Calculated properties

PBE+D3 gives Zn5SeTe4 (space group No. 160) a calculated smallest valence-to-conduction band gap at the same k-point of 0.788 eV.
HSE06@PBE gives WMoS3Se (space group No. 8) a calculated smallest valence-to-conduction band gap at the same k-point of 1.957 eV.
LDA gives 2H-SnS2 (space group P-3m1) (+3% biaxial strain in the (0001) plane, other dimensions held) a calculated smallest valence-to-conduction band gap at the same k-point of 0.883 eV. Experimentally, unstrained SnS2 (CdI2 type, P-3m1) has a smallest direct gap of 2.88 eV (single crystal, forbidden direct transitions, optical absorption).
HSEsol gives Sc2InGaSe6 (space group No. 146) a calculated smallest valence-to-conduction band gap at the same k-point of 1.234 eV.
HSE06@PBE gives CsGaS2-mC16 (space group C2/c) (-0.5% uniaxial strain along [010]) a calculated smallest valence-to-conduction band gap at the same k-point of 4.047 eV.
PBEsol gives zircon-type ScPO4 (space group I41/amd) (+1% biaxial strain in the (001) plane) a calculated smallest valence-to-conduction band gap at the same k-point of 4.855 eV.
HSE06@PBE gives MgIn2GeO6 (space group No. 146) a calculated smallest valence-to-conduction band gap at the same k-point of 3.674 eV.
PBE0@PBE gives a 2D sheet of WSeTe (-1% in-plane biaxial strain) a calculated smallest valence-to-conduction band gap at the same k-point of 2.916 eV.
r²SCAN gives cinnabar-type CdTe a calculated smallest valence-to-conduction band gap at the same k-point of 0.710 eV. Experimentally, CdTe (F-43m) has a band gap of 1.5 eV (bulk).
PBE+SOC gives a 2D sheet of SnO (+0.75% in-plane uniaxial strain perpendicular to the shortest lattice vector) a calculated smallest valence-to-conduction band gap at the same k-point of 3.094 eV.
optB88-vdW predicts that Ba3Zr2SnO9 (space group No. 123) (at 4 GPa) has a calculated smallest valence-to-conduction band gap at the same k-point of 3.123 eV.
LDA predicts that KLaTi2O6 (space group No. 123) ((001) biaxial strain, ε = +2%) has a calculated smallest valence-to-conduction band gap at the same k-point of 1.872 eV.